Calculated properties

When tetragonal CdKNaS4Sn (I-4) (I-4-type order, 100% pairs of dissimilar atoms) is calculated with PBEsol+D3(BJ), the theoretical band gap is 1.90 eV.
We ran r2SCAN meta-GGA on tetragonal Ba2NbO6Ru (P4/mmm) (P4/mmm-type order, 33% pairs of dissimilar atoms) and found that its theoretical band gap is 0.00 eV.